r2SCAN meta-GGA predicts that monoclinic Ti8As2S9 [C2/m, no. 12] (remark: the magnetic order is undecided) has a maximum local magnetic moment of 0.37 Bohr magnetons, a magnetization of 0.00 T, a Fermi-level spin polarization magnitude of 0.00 % and a ferromagnetic stabilization energy relative to the lowest competing magnetic order of -3 meV per magnetic atom. r2SCAN+U predicts that triclinic Ca7Mn8Si17O48 [P1, no. 1] has an enthalpy of formation of -2.96 eV atom⁻¹. r2SCAN+rVV10 gives monoclinic KTmZrSe4 [P2/c, no. 13] (remark: 4f moments left out) a net spin moment of 0.00 μB/atom. r2SCAN meta-GGA predicts that C14 HfAl2 has a compression modulus of 128 GPa. r2SCAN meta-GGA predicts that cubic Ba2Ta2O7 [Fd-3m, no. 227] has a theoretical bandgap energy of 1.47 eV. r2SCAN meta-GGA predicts that hexagonal NaZr4(CN2)2N4 [P-6m2, no. 187] has a net spin moment of 0.00 μB/atom. r2SCAN meta-GGA predicts that the (211) surface of cubic Ni7Si [Fm-3m, no. 225] has a surface energy of 2.42 J m⁻². r2SCAN+rVV10 predicts that monoclinic CdF2·H2O [P21, no. 4] has an enthalpy of formation of -1.76 eV atom⁻¹. r2SCAN meta-GGA gives the (110) surface of cubic Pd3Pb3Bi4 [I-43d, no. 220] (slab: large) a DFT-r2SCAN adsorption energy of atomic hydrogen of 0.13 eV, an E_ads of CO (r2SCAN) of -0.77 eV and a r2SCAN adsorption energy of H relative to that of CO of 0.90 eV. r2SCAN+rVV10 predicts that cubic RbWO3 [Fd-3m, no. 227] has an average volume per atom of 14.7 Å3/atom. r2SCAN meta-GGA predicts that triclinic Ag13Zn2 [P-1, no. 2] has a ρ of 9.86 g cm⁻³, an energy relative to competing phases of 48 meV atom⁻¹, a cohesive energy of 2.65 eV atom⁻¹ and a density of states at the Fermi level of 0.28 per eV per atom. r2SCAN meta-GGA gives orthorhombic ScTcN2 [Pnma, no. 62] an average volume per atom of 10.4 Å3/atom. HSE06 hybrid DFT predicts that monoclinic Sr5CaSi2O10 [C2/c, no. 15] has a net spin moment of 0.00 μB/atom. the study of a defect (r2SCAN, against HSE06's band edges) predicts that the point defect Cl_i in triclinic CaGe2O5 has an E_form (mid-gap Fermi level, growth conditions favoring the defect) of 4.58 eV and a formation energy of interstitial Cl at mid-gap, referenced to elemental Cl of 3.38 eV. r2SCAN meta-GGA gives L12 ScIr3 [Pm-3m, no. 221] a net spin moment of 0.00 μB/atom. r2SCANh predicts that monoclinic Gd2MgZrO6 [P21/c, no. 14] has a theoretical lowest direct bandgap of 6.01 eV, a ρ of 7.04 g cm⁻³ and an energy relative to competing phases of 31 meV atom⁻¹. r2SCAN meta-GGA gives rhombohedral Y(BF4)3 [R3c, no. 161] an average volume per atom of 13.5 Å3/atom. r2SCAN meta-GGA predicts that tetragonal ScCo2NiB [P4/mmm, no. 123] has an average volume per atom of 11.7 Å3/atom. r2SCAN+rVV10 predicts that orthorhombic SrLaInSeS3 [Pmc21, no. 26] has a shear modulus of 30 GPa and a tensile modulus of 77 GPa. the study of adsorption in BEEF-vdW (on RPBE's structures) predicts that the (001) surface of tetragonal ScAu2In [P4/mmm, no. 123] (slab: large) has a BEEF-vdW error estimate for E_ads(H) of 0.11 eV, a BEEF-vdW error estimate for E_ads(S) of 0.14 eV and a BEEF-vdW ensemble uncertainty in the adsorption energy difference between H and S of 0.19 eV. r2SCAN meta-GGA predicts that Ti(CN2)2 [Pn-3m] has a net spin moment of 0.00 μB/atom. r2SCAN+U (on a learned potential's structures, which DFT didn't relax again where its forces were small, with any size correction from that potential's own relaxations) gives monoclinic Al3VO6 [C2/c, no. 15] an interstitial H migration barrier along the lowest-energy path of 1.33 eV. r2SCAN+rVV10 predicts that cubic SiAs4Se8 [F-43m, no. 216] has a net spin moment of 0.00 μB/atom. r2SCAN+U+rVV10 predicts that monoclinic CrICl [Cm, no. 8] has an enthalpy of formation of -0.92 eV atom⁻¹.